Computed values

Within RPBE, the (0001) surface of Pt14Te25 (P3) (slab: large) (remark: relaxed again to a c axis 9% longer than its try's) is found to have a DFT-RPBE adsorption energy E$_{ads}$ of O of 1.78 eV.
Within r²SCAN, A15 trivanadium silicide (Pm$\bar{3}$n) is found to have a mass density of 5.87 g/cm3, a decomposition energy (negative if stable) of -38 meV atom⁻¹, a crystal binding energy relative to isolated atoms of 5.18 eV/atom and a D(E$_F$) of 1.21 per eV per atom. When it is measured, the density is 5.7 g/cm³ (A15).
Within r²SCAN, orthorhombic AuS$_2$Tl (Pmna) is found to have an elastic shear modulus of 12 GPa and a Young modulus of 31 GPa.
Within r2SCAN+rVV10, orthorhombic copper(II) tetracyanonickelate (Cmcm) is found to have a net magnetic moment μ of 0.00 μB per atom.